According to r2SCAN on HSE06 geometries, In on Ga's site next to a vacancy of Ga in wurtzite GaN [P63mc] (charge -1, spin 1, about Cs symmetry, nucleus: N with 2 Ga at 1.85 Å and 1 In at 2.04 Å, 3.3 Å from the atom with the most spin) (remark: in a test radical the isotropic part was over 25% off the all-electron value) has a ¹⁴N isotropic hyperfine coupling constant of 10.5 MHz and a nitrogen-14 anisotropic hyperfine parameter (A∥ − a)/2 of 3.43 MHz.
According to PBEsol on rescaled r2SCAN geometries, a free-standing 1.3 nm thick (110) film of scandium trialuminide [Pm-3m, no. 221] (9-atomic-layer slab, Al termination on both surfaces, ordered N overlayer adsorbed on the upper one at a coverage of 4.2 atoms/nm², 300 K, current ∥ [1-10]) (remark: not checked against measurements) has a ballistic electrical conductance per unit transverse length of 5.21 G₀/nm, a ballistic conductance normalised to cross-sectional area of 0.311 ×10¹⁵ S/m², a ballistic G/A as a fraction of the bulk value of 0.540, a (σ/τ)/(σ/τ)_bulk at equal constant τ of 0.248 and a ballistic conductance ratio G/G_clean (same crystallographic direction) of 0.716.
At the r2SCAN on r2SCAN+rVV10 geometries level, a freestanding (111)-oriented Hf0.5Zr0.5O2 thin film 6 cation layers thick, cut from the ferroelectric orthorhombic Pca2_1 phase (polar axis c, Hf and Zr in alternate planes, with 1 × (OH⁻ added on the positive face and H⁺ added on the negative face), doped with 2 La for Hf and 1 O vacancy per 45 Å² cell, dopants in the outermost cation layer at the polarization's negative face) (remark: the same calculation in r2SCAN+rVV10 missed its lab check; the doped film is only metastable with the dopants in the middle) shows a segregation energy E_seg relative to the centre of the film (negative if favourable) of -1.052 eV per La.
According to r2SCAN on r2SCAN+rVV10 geometries, the reaction Ga-O + H2S → Ga-SH + H-O of one molecule with one Ga-O bond in amorphous Ga2O3 (mean over 3 typical bonds) (remark: the same calculation in r2SCAN+rVV10 missed its lab check on reaction energies; a learned potential made the glass; the search is unsure in glasses with a metal; many such bonds gave no path; at some sites the attacked bond doesn't fully break; at some sites it includes a lasting rearrangement of the glass) has a reaction energy relative to the gas-phase molecule and the pristine glass (negative = exothermic) of 1.75 eV.
At the r2SCAN-D4//ωB97X-D3(BJ) level, the reactant complex of the gas-phase reaction HfCp2Cl2 + cyclo[OSiH2OSiH2OSiH2] → Hf(OSiH2OSiH2OSiH2(cyclo[CHCHCHCHCH]))CpCl2 (singlet; second reactant: a molecular model of a siloxane ring of three Si; surface modeled: silica) (remark: not checked against measurements) shows an enthalpy relative to the separated reactants at 298 K of -21.5 kJ/mol.
At the RPBE on r2SCAN geometries level, an Zr atom dissolved interstitially in amorphous Ta39Al14N47 (largest interstitial voids as initial sites, relaxed, arithmetic mean over sites) (remark: not checked against measurements; a learned potential made the glass) shows an E_sol (ref. bulk Zr) of -0.34 eV.
At the rev-vdW-DF2 level, COOH adsorbed on Ru(0001) precovered with 11.8 F per nm² (1.02 nm² cell) (remark: this method missed its lab check on clean surfaces) shows an E_form (ref. H2O(g), CH4(g), H2(g)) of 1.70 eV and a ΔE_ads relative to the clean surface (positive = weaker adsorption) of 0.69 eV.
At the DFT (PBEsol) level, the band of the C-C stretch of CH bonded to two C and Ru (the lower in wavenumber of 2 such; one mode per cell) at the reacting site after the step O-H* + RuCp2 → O-Ru(C5H5)* + CpH on hydroxylated monoclinic HfO2(-111) with terminal and bridging OH densities of 2.3 and 2.3 nm⁻² respectively (lateral cell size 1.3 nm²) (remark: such values missed their lab check in r2SCAN+rVV10; the product may have lower forms) shows a harmonic normal-mode frequency of 1108 cm-1.
At the LAK on r2SCAN geometries level, a Ga atom (bonded to 4 O; 3.04 Å from the defect) at an O vacancy (charge 0; the missing O was bonded to 3 Ga; nearest metals Ga at 1.6 Å, Ga at 1.7 Å, Ga at 2.1 Å, Zn at 2.8 Å and Ga at 3.0 Å) in Ga-Zn-O in the amorphous phase (Ga:Zn at. ratio 5:1) (remark: such values missed their lab check; a learned potential made the glass) shows a ⁷¹Ga NMR quadrupolar coupling parameter C_Q of 17.4 MHz.
According to harmonic transition-state theory on r2SCAN+rVV10//rev-vdW-DF2, the reaction Al(dmap)Cl* → AlCl* + dmap* on Al-terminated Ni2Al3(10-11) (dmap: 1-dimethylamino-2-propoxide) (remark: the same calculation in rev-vdW-DF2 missed its lab check on barriers; DFT didn't follow the whole path) has a log₁₀ of the forward rate constant k_f (s⁻¹) at 200 °C of -2.0, a log₁₀ of the forward rate constant k_f (s⁻¹) at 300 °C of 0.6, a log₁₀ of the forward rate constant k_f (s⁻¹) at 400 °C of 2.4 and a log10 of the backward rate constant in site⁻¹ s⁻¹ at 300 °C and unit coverages of 0.3.
According to r2SCAN meta-GGA, InGaZnO4 (R3m) with [Ti_In] = 4.9×10²⁰ cm⁻³ (4% of all In sites) (crystalline, separate Ga and Zn layers, periodic dopants (q = 0), undoped r2SCAN cell, w/o SOC) (remark: not checked against measurements) has a carrier group velocity at the Fermi surface divided by that of the pristine host band, corrected for the array's zone folding of 0.78, a Fermi-surface spectral weight of the unfolded band of 74 %, a titanium admixture in the band at the Fermi energy of 17 % and a contribution of the replaced host atom to the band at the Fermi surface before doping of 1.2 %.
According to HSE06 hybrid DFT, interstitial Rh in beta-Si3N4 [P63/m] (charge +1, spin 1, about S6 symmetry, nucleus: Si with 4 N at 1.71 to 1.76 Å, 2.81 Å from the atom with the most spin, mean of 6 alike) has a Voronoi spin population of the atom of -0.003 electrons and a spin-up minus spin-down p occupation in the atom's PAW sphere of -0.001 electrons.
According to r2SCAN+rVV10, the etch reaction LaF3(s) + 3 H2O(g) → La(OH)3(g) + 3 HF(g) of LaF3 bulk [P-3c1] has a total reaction energy per atom removed of 6.77 eV.
According to r2SCAN meta-GGA, an O atom (bonded to 1 In and 2 Ga; 3.83 Å from the defect) at an O vacancy (charge +2; the missing O was bonded to 2 Ga and 1 Zn; nearest metals Ga at 1.9 Å, Zn at 2.3 Å, Ga at 2.6 Å, Zn at 3.2 Å and Zn at 3.2 Å) in amorphous mixed oxide of indium, gallium and zinc in the atomic proportions 1:2:1 (remark: such values missed their lab check; a learned potential made the glass) has a C_Q (e²qQ/h) of ¹⁷O of 5.00 MHz and an electric field gradient asymmetry parameter of 0.54.
At the r2SCAN meta-GGA level, the C_Si defect near the SiO2/4H-SiC interface, polar-face model 3 (4H-SiC(0001)/a-SiO2, Si face, interface 1, 4.1 Å into a-SiO2, site coordinated by 4 O) (remark: one site in one model; one charge is only metastable; includes a wider rearrangement of the stack; the same calculation in HSE06 missed its lab check) shows a +1/0 CTL referenced to the 4H-SiC VBM of -1.54 eV.
According to optB88-vdW//rev-vdW-DF2, the reaction Rh(C2H4)2(acac)* → Rh(C2H4)(acac)* + C2H4* on Rh(111) precovered with 23.5 B per nm² (1.57 nm² cell, acac: acetylacetonate) (remark: the same calculation in rev-vdW-DF2 missed its lab check on clean surfaces' barriers; the layer has a lower arrangement that the search missed; the surface itself rearranges; the search may have missed a lower arrangement of the layer; it binds differently on the clean surface; the clean surface's value is doubtful) has a ΔE_TS relative to the clean surface (gas-phase reference for both) of 0.32 eV.
At the HSE06 on r2SCAN geometries level, an O atom (neighbours Zn at 1.95 Å (which has 4 O), In at 2.10 Å (5 O), In at 2.20 Å (5 O), In at 2.37 Å (6 O); 1.8 Å from the defect) at an O vacancy (charge +2; the missing O was bonded to 2 In and 2 Zn; nearest metals Zn at 1.8 Å, Zn at 2.0 Å, In at 2.4 Å, In at 2.4 Å and Ga at 3.1 Å) in amorphous mixed oxide of indium, gallium and zinc in the atomic proportions 5:1:3 (remark: such values missed their lab check; a learned potential made the glass; includes a lasting rearrangement of the glass; the sign means little, as η is near 1) shows a C_Q (e²qQ/h) of ¹⁷O of -1.56 MHz and an electric field gradient asymmetry parameter of 0.70.
According to r2SCAN-D4//ωB97X-D3(BJ), the gas-phase dissociative ionization e⁻ + ZrCl3(NiPr2) → ZrCl2(NiPr2)⁺ (rearranged) + Cl + 2 e⁻ (remark: not checked against measurements) has a thermodynamic threshold energy at 0 K of 11.35 eV.
At the r2SCAN meta-GGA level, an ordered alloy with Mn on 1 of 16 Mo sites in molybdenum [Im-3m, no. 229] (uncharged Mo15Mn ordered cell, symmetry Pm-3m) (remark: good to about 1 Å³) shows a volume change per Mn atom relative to the pure host of -1.8 Å³.
According to r2SCAN meta-GGA, a Ga atom (bonded to 5 O; 3.38 Å from the defect) at interstitial H (charge -1; as H on metal; nearest metals Ga at 1.6 Å, Ga at 2.1 Å, In at 2.9 Å, Ga at 3.0 Å and Ga at 3.0 Å) in In-Ga-O in the amorphous phase (In:Ga at. ratio 1:5) (remark: such values missed their lab check; a learned potential made the glass; usually not the lowest form at this charge) has a ⁷¹Ga NMR quadrupolar coupling parameter C_Q of -21.6 MHz and an electric field gradient asymmetry parameter of 0.89.
According to rev-vdW-DF2, the reaction CH3C* → CH3* + C* on Ni/Si-terminated NiSi(010) (axes b < a < c) (remark: not checked against measurements) has a reaction energy with each species adsorbed separately of 0.11 eV.
According to RPBE//rev-vdW-DF2, cod(ads) + O(ads) → cyclo[CH2CH2CHCHCH2CHCHCH](ads) + OH(ads) on Pt(111) (cod: 1,5-cyclooctadiene) has an activation energy E_a (reference: reactants adsorbed separately) of 1.06 eV.
At the ωB97M-V/SMD//B3LYP-D4 level, the third transition state for Hf–O bond cleavage in Hf(OH)3-OHf(OH)3 (HfO2 cluster model) by HF in water (1 further explicit water, etchant at 1 mol/L, a path on which the metal first binds the new group; at this point: Hf-O breaks) shows a Wiberg bond index of the Hf–O bond to the leaving group of 0.06, an intrinsic atomic orbital partial charge on the central hafnium atom of 1.93 e and an IAO atomic charge on the departing O atom of -0.86 e.
At the ωB97X-D3(BJ) level, the gas-phase abstraction reaction (EtCp)Rh(CO)2 + NH2 → Rh(cyclo[C(CH2CH2)CHCHCHCH])(CO)2 + NH3 shows a bond length r(C–H) (reactant 1, reacting bond) of 1.10 Å, a Mayer bond order of the reacting C-H bond in the first reactant of 0.97, a Rh partial charge in the first reactant (Hirshfeld scheme) of 0.21 e and a partial charge on the reacting carbon atom of the first reactant (Hirshfeld) of -0.12 e.